| Crystal | Case | Functional | Remark | Result |
|---|---|---|---|---|
| (001)-oriented anatase TiO2 after surface hydroxylation (4.7 × 10¹⁴ terminal OH groups/cm²) | C atom (bonded to 2 H, O and C) of intact adsorbed BuOH, θ = 0.78 nm⁻² | r2SCAN+rVV10 | the real surface's full reconstruction is left out | bond length C-H 1.09 Å; bond length C-O 1.45 Å; bond length C-C 1.51 Å; height above the adsorbate-free surface's top heavy atom 1.6 Å |
| bare (100) face of TiN | C atom (in C4H10Ga; bonded to 3 H and C; one of 2 alike) of the adsorbed product of the step GaEt3 → GaEt2* + Et*, θ = 0.86 nm⁻² | r2SCAN+rVV10 | the product may have lower forms | bond length C-H 1.09 Å; bond length C-C 1.53 Å; height above the adsorbate-free surface's top heavy atom 4.4 Å |
| AlN(0001) with 3/4 ML of F (1 ML = one per top-layer Al atom) | C atom (in C2H6Ga; bonded to 3 H and Ga) of reacted GaMe3 (split into C2H6Ga (on Al and F) and CH3 (on Al)), θ = 1.00 nm⁻² | r2SCAN+rVV10 | the slab has an unscreened polarization field; other products may be lower | bond length C-H 1.09 Å; bond length C-Ga 1.91 Å; height above the adsorbate-free surface's top heavy atom 2.7 Å |
| clean (0001) surface of β-Si3N4 | C atom (in C11H22HfN3; bonded to 3 H and N; one of 6 alike) of reacted HfCp(NMe2)3 (split into C11H22HfN3 (on N and Si) and H (on N)), θ = 0.67 nm⁻² | r2SCAN+rVV10 | the surface is metastable, as it has a lower form; other products may be lower | bond length C-H 1.09 Å; bond length C-N 1.48 Å; height above the adsorbate-free surface's top heavy atom 2.1 Å |
| chlorinated alpha-Al2O3 (0001) with 5.1 terminal Cl per nm² plus 5.1 bridging OH per nm² | C atom (in C9H24HfN3; bonded to 3 H and C; one of 3 alike) of the adsorbed product of the step O-H* + Hf(NEtMe)4 → O-Hf(NEtMe)3* + HNEtMe, θ = 0.73 nm⁻² | r2SCAN+rVV10 | the product may have lower forms | bond length C-H 1.09 Å; bond length C-C 1.52 Å; height above the adsorbate-free surface's top heavy atom 1.1 Å |
| clean m-HfO2(001) | C atom (bonded to 3 H and Ga; one of 2 alike) of intact adsorbed GaMe3, θ = 0.95 nm⁻² | r2SCAN+rVV10 | the surface is metastable, as it has a lower form | bond length C-H 1.09 Å; bond length C-Ga 1.95 Å; height above the adsorbate-free surface's top heavy atom 2.7 Å |
| pristine tantalum (110) substrate | C atom (bonded to H and 2 C, and to 2 Ta of the surface; C-C 1.45 to 1.50 Å, C-surface Ta 2.35 to 2.42 Å) of intact adsorbed pyridine, θ = 0.81 nm⁻² | r2SCAN+rVV10 | - | bond length C-H 1.10 Å; height above the adsorbate-free surface's top heavy atom 2.0 Å |
| (2×1)-reconstructed Si(100) surface with one Si–NH2 and one Si–H per dimer, all Si–NH2 on the same side of the row | C atom (bonded to 3 H and Al; one of 3 alike) of intact adsorbed AlMe3, θ = 0.85 nm⁻² | r2SCAN+rVV10 | - | bond length C-H 1.10 Å; bond length C-Al 1.99 Å; height above the adsorbate-free surface's top heavy atom 1.3 Å |
| Pt(111) slab with a p(2×2) array of O adatoms in threefold fcc positions (¼ monolayer) | C atom (in C9H15Pt; bonded to 2 H and C, and to Pt of the surface) of the adsorbed product of the step Pt(MeCp)Me3 → C9H15Pt* + H* (Pt(MeCp)Me3 dissociates at a C-H bond of the ring's methyl), θ = 0.94 nm⁻² | r2SCAN+rVV10 | the program warned about the relaxation's electronic state; the product may have lower forms | bond length C-H 1.09 Å; bond length C-C 1.46 Å; bond length C-Pt (to the surface) 2.08 Å; height above the adsorbate-free surface's top heavy atom 1.0 Å |
| dehydrated amorphous SiO2 with strained, exposed Si sites and 1.4 free OH/nm² | C atom (bonded to H, 2 C and Ru, and to Si of the surface) of intact adsorbed (benzene)(1,3-cyclohexadiene)ruthenium, θ = 0.69 nm⁻² | r2SCAN+rVV10 | one small patch, and a learned potential made the glass; the surface is metastable, as it has a lower form | bond length C-H 1.18 Å; shortest bond length C-C 1.49 Å; longest bond length C-C 1.54 Å; bond length C-Ru 2.37 Å; bond length C-Si (to the surface) 1.93 Å; height above the adsorbate-free surface's top heavy atom 0.3 Å |
| amorphous Ta2O5 with 4.7 OH per nm² | C atom (in C7H12NOZr; bonded to H, 2 C and Zr; one of 5 alike) of the adsorbed product of the step O-Zr(C5H5)(NMe2)2* + H2O → O-Zr(C5H5)(NMe2)(OH)* + HNMe2 (earlier: ZrCp(NMe2)3 binds at O-H and loses NMe2 as HNMe2), coverage 0.79 per nm² | r2SCAN+rVV10 | one small patch, and a learned potential made the glass; the surface is metastable, as it has a lower form; the product may have lower forms | bond length C-H 1.08 Å; shortest bond length C-C 1.41 Å; longest bond length C-C 1.42 Å; bond length C-Zr 2.51 Å; height above the adsorbate-free surface's top heavy atom 1.6 Å |
| (2×2)-O/Ru(0001) (0.25 ML, hcp hollow) | C atom (in C13H17HfO; bonded to 3 H and O) of reacted Hf(MeCp)2Me(OMe) (split into C13H17HfO (on O) and CH3 (on Ru)), θ = 0.57 nm⁻² | r2SCAN+rVV10 | other products may be lower | bond length C-H 1.10 Å; bond length C-O 1.40 Å; height above the adsorbate-free surface's top heavy atom 2.3 Å |